With HSE06, we obtain for BaCaAs2 (barium calcium arsenide) (P-62m) a computed least direct gap of 0.98 eV and a computed band gap with spin-orbit coupling of 0.49 eV.
With HSE06, we obtain for CdMn2Cl6 (cadmium manganese chloride) (P-31m) a computed least direct gap of 4.75 eV.
With r2SCAN+U, we obtain for Mo9O26 (P2/c) a computed least direct gap of 0.37 eV.
With HSE06, we obtain for K3PdO2 (potassium palladium oxide) (Pnnm) a computed least direct gap of 1.88 eV.
Calculations on MgGa2GeO6 (C2/c) with HSE06 yield a computed least direct gap of 4.08 eV and a computed band gap with spin-orbit coupling of 4.08 eV.
With HSE06, we obtain for DyMoB4 (dysprosium molybdenum boride) (Pbam) (remark: 4f levels left out) a computed least direct gap of 0.60 eV.
With r2SCAN+rVV10, we obtain for RbGdCdS3 (Cmcm) a computed least direct gap of 3.03 eV.
Calculations on Tc2O3F2 (P-1) with HSE06 yield a computed least direct gap of 2.39 eV.
With HSE06, we obtain for C13H11ClCuN3 (Cmc2_1) a computed least direct gap of 2.51 eV and a computed band gap with spin-orbit coupling of 2.45 eV.
Experimentally, ZnSe (F-43m) has a band gap of 2.67 eV (300 K, direct). Experimentally, ZnSe (zincblende, F-43m) has a band gap of 2.7 eV (298 K). Calculations on zinc selenide (P4_2/mnm) with HSE06 yield a computed least direct gap of 2.55 eV, a computed band gap with spin-orbit coupling of 2.41 eV and a computed least direct gap with spin-orbit coupling of 2.41 eV.
With HSE06, we obtain for Ca7SBr12 (R-3) a computed least direct gap of 5.61 eV, a computed band gap with spin-orbit coupling of 5.33 eV and a computed least direct gap with spin-orbit coupling of 5.55 eV.
Calculations on CuSrSbS3 (Pbam) with HSE06 yield a computed least direct gap of 2.01 eV, a computed band gap with spin-orbit coupling of 1.99 eV and a computed least direct gap with spin-orbit coupling of 1.99 eV.